Computed values

| Formula | Case | Theory | Remark | Nuclear quadrupole coupling constant C_Q of ¹⁷O [MHz] | Quadrupole asymmetry parameter η |
|---|---|---|---|---|---|
| low-density amorphous structure of InGaZnO4 at 5.53 grams per cubic centimetre | O atom (bonded to 3 In and 1 Zn; 2.51 Å from the defect) at interstitial H (charge -1; as H on metal; nearest metals In at 1.8 Å, In at 2.0 Å, In at 3.3 Å, Zn at 3.4 Å and Ga at 3.4 Å) | DFT (r2SCAN) | such values missed their lab check; a learned potential made the glass; usually not the lowest form at this charge | 3.47 | 0.56 |